Simulation summary

With r²SCAN+rVV10, we obtain for the reaction O-SiH2Me* + H2O → O-SiHMe(OH)* + H2 (co-reactant's ligand exchange; following O-H* + SiH3Me → O-SiH2Me* + H2; the grafted Si is bonded to one O of the surface) on a-SiO$_{2}$ (4.1 OH/nm²) (1.45 nm² cell) (remark: one patch of a glass that a learned potential made) a highest occupied level of the slab relative to the vacuum level before the reaction of -8.16 eV, an E$_{LUMO}$ − E$_{vac}$ of the slab before reaction of -2.00 eV and a μ$_{z}$(TS) − μ$_{z}$(initial surface) per cell with z pointing out of the surface of 0.23 e Å.